First-principles data

According to DFT (r2SCAN), the (331) surface of NbCoSn [F-43m] (no spin) (remark: may be polar) has a specific surface energy of 2.4 J m⁻².
At the the study of adsorption in the RPA (on RPBE's orbitals and structures) level, a (110)-oriented B2 NiBe surface shows a ΔE_RPA(top − best non-top site) for CO of -0.14 eV and a RPA energy of H at the top site relative to its most stable non-top site of 0.30 eV.
At the DFT (r2SCAN) level, Ce3Ni6Si2 [Im-3m, No. 229] shows a mass density of 8.16 g cm⁻³, an energy relative to competing phases of 26 meV/atom, a cohesive energy (E_coh) of 5.02 eV atom⁻¹ and a density of states at the Fermi level of 0.94 per eV per atom.
At the r²SCAN+rVV10 level, Sr2Bi2Te5 [P-3m1, No. 164] shows an E_f of -1.0 eV atom⁻¹.
At the DFT (r2SCAN) level, Ti2Ge3 [Cmce, No. 64] shows a lowest energy change on exchanging the positions of two dissimilar atoms of 1.88 eV.
At the DFT (r2SCAN) level, RbAgZrS3 [Cmc2_1, No. 36] shows an E_f of -1.4 eV atom⁻¹.
At the DFT (r2SCAN) level, the (0001) surface of Th2Ni7 [R-3m] shows a specific surface energy of 1.4 J m⁻².
According to r²SCANh, Sn7MoO16 [P-1] has a highest magnetic moment on any atom of 1.11 μB, a magnetization of 0.00 T and an E(lowest non-FM order) − E(FM) of -1 meV per magnetic atom.